{"compound": "Hf2WAl3", "space_group": "#166", "system": "tin atom occupying an aluminum lattice site (SnAl), 1 out of 12", "method": "DFT-HSE06", "substitutional energy [eV]": 0.84}
{"compound": "Tl3Cu3Ta2S8", "space_group": "#1", "system": "selenium atom occupying a sulfur lattice site (SeS) (site 1 of 4), 1 out of 16", "method": "SevenNet-0 (machine-learned potential)", "substitutional energy [eV]": 0.21}